Formula, Symmetry, Case, Theory, Remark, Result, experiment
zinc-blende ZnS, F4̄3m, +1.2% shear strain between [001] and [110], GW (G0W0@PBE), -, calculated lowest direct band-gap energy E_dir 3.337 eV, "unstrained ZnS (cubic, F-43m): band gap 3.68 eV (298 K)"
tetragonal IrNi₂Si₆, I4/mmm, -, DFT-PBE, -, mass density 6.255 g/cm^3; nearest-neighbor distance averaged over all atoms 2.376 Å; lattice constant a 3.919 Å; lattice parameter c 16.53 Å; mean bond length between the Ir site and its 8 nearest neighbours 2.455 Å, -
rhombohedral NaInSe₂, R3̄m, -, DFT-PBEsol, without LO-TO splitting, ω_max(Γ) 201 cm-1, -
monoclinic WCS, C2/m, at 5 GPa, DFT-PBE, -, volume per atom 11.7 Å3/atom, -